Simulation summary

RPBE on rescaled r2SCAN geometries gives interstitial I (I_i) in Pd [Fm-3m, no. 225] (in equilibrium with HI and H2 at 1 bar each, compound phases excluded) (remark: not checked against measurements; run without spin, though r2SCAN would give the crystal moments; the small cell strains the interstitial, raising its energy) a common logarithm of the equilibrium I-to-host atom ratio in solid solution at 100 °C of -61.8, a common logarithm of the equilibrium I-to-host atom ratio in solid solution at 400 °C of -36.4 and a common logarithm of the equilibrium I-to-host atom ratio in solid solution at 800 °C of -24.4.